Computed values

r2SCAN meta-GGA gives rhombohedral Sr₁₂RhAu₆ (R3̄, #148) a Vzz(Au) of -11.6 ×10²¹ V/m², a quadrupole asymmetry parameter for gold of 0.68, an unsigned quadrupole coupling constant (QCC) of Au of 153 MHz and a highest ν_NQR(Au) of 82.4 MHz.

HSE06 + SOC gives the AlGaSb (Al content 56.25%)/InPSb (Sb content 31.25%) heterojunction, coherently strained to (110)-oriented GaSb a conduction band offset ΔEc (positive if lower in Al₀.₅₆₂₅Ga₀.₄₃₇₅Sb) of -0.937 eV and a theoretical band gap Eg of InP₀.₆₈₇₅Sb₀.₃₁₂₅ of 0.545 eV.

r2SCAN with HSE06 band edges predicts that the point defect O_N in orthorhombic Mg₂GaSbN₄ (Pmn2₁, #31) (2a position, fractional coordinates 0, 0.34, 0.13, equilibrated with the crystal's decomposition phases) (remark: further charges may be stable) has an E_f(q = +1, EF = E_VBM) of -0.31 eV.

r2SCAN + SOC gives rhombohedral W₄Cr₉ (R3̄m, #166) a magnetocrystalline anisotropy energy per unit volume of -2.83 MJ/m³ and an E_MAE of -1.5 meV per magnetic atom.

r2SCAN meta-GGA predicts that the 193Ir Mössbauer parameters of cubic CoIrCuGe (F4̄3m, #216) has an electric quadrupole splitting at the iridium nucleus of 0.19 mm/s, a Vzz(Ir) of 1.24 ×10²¹ V/m² and a quadrupole asymmetry parameter for iridium of 0.00.

r2SCAN with HSE06 band edges predicts that the point defect Yᵢ in orthorhombic Y₂TiO₅ (Pnma, #62) (remark: further charges may be stable) has a (2+/+) level's depth below the conduction band minimum of 1.15 eV.

r2SCAN meta-GGA predicts that monoclinic Ca₂CoSn₂ (C2/m, #12) has an average Bader volume of Ca of 15.4 Å3, an average Bader volume of Co of 20.6 Å3 and an average Bader volume of Sn of 37.8 Å3.

r2SCAN meta-GGA predicts that Mg14FeSb (P-6m2) has a Vzz(Fe) of 1.62 ×10²¹ V/m², a quadrupole asymmetry parameter for iron of 0.17, a Vzz(Sb) of 4.18 ×10²¹ V/m², a quadrupole asymmetry parameter for antimony of 0.17, an unsigned quadrupole coupling constant (QCC) of Sb of 54.9 MHz and a highest ν_NQR(Sb) of 16.4 MHz.

DD-RSH-CAM gives Sb on Al's site in In3AlSb4 (I-42m) a (2+/+) level relative to the valence band maximum of 0.46 eV, a (2+/+) level's depth below the conduction band minimum of 0.45 eV, a (+/0) level relative to the valence band maximum of 0.70 eV and a (+/0) level's depth below the conduction band minimum of 0.21 eV.

r2SCAN meta-GGA predicts that rhombohedral LaIrZn₂ (R3m, #160) has an unsigned quadrupole coupling constant (QCC) of Ir of 506 MHz and a highest ν_NQR(Ir) of 253 MHz.

r2SCAN + SOC predicts that tetragonal In₂WO₆ (P4₂/mnm, #136) has a Seebeck coefficient along a at zero doping and T = 900 K of -457 uV/K and a thermopower S (undoped, c direction, 900 K) of -1014 uV/K.

r2SCAN + SOC predicts that monoclinic Mn₂TaTe₆ (C2/m, #12) has a magnetocrystalline anisotropy energy per unit volume of 1.28 MJ/m³, an E_MAE of 0.98 meV per magnetic atom, a magnetic anisotropy field HK of 9.5 T, a hardness parameter κ of 3.75 and a theoretical limit of the magnetic energy product (BH)_max of 23 kJ/m³.

r2SCAN with HSE06 band edges gives the point defect Oᵢ in pseudobrookite magnesium dititanate (remark: further charges may be stable) a classical electron capture barrier ΔEb (initial charge +1) of 0.43 eV.

r2SCAN+rVV10 gives the 197Au Mössbauer parameters of rhombohedral PdAu₂Bi₄ (R3̄m, #166) an electric quadrupole splitting at the gold nucleus of -0.38 mm/s, a Vzz(Au) of -3.63 ×10²¹ V/m² and a quadrupole asymmetry parameter for gold of 0.00.

r2SCAN meta-GGA gives Zr3NiIr2ZnGa2 (Amm2) an unsigned quadrupole coupling constant (QCC) of Ir of 756 MHz and a highest ν_NQR(Ir) of 378 MHz.

r2SCAN with HSE06 band edges predicts that the point defect Cl_O in tetragonal tricadmium silicate (P4/nmm, #129) (2c site (0.25, 0.25, 0.89), most favorable growth conditions for this defect) (remark: further charges may be stable; Its formation energy is below zero at every Fermi level, so either the crystal takes up this defect in bulk, or a competing phase that would limit it isn't listed) has a defect formation energy at mid-gap of -1.36 eV.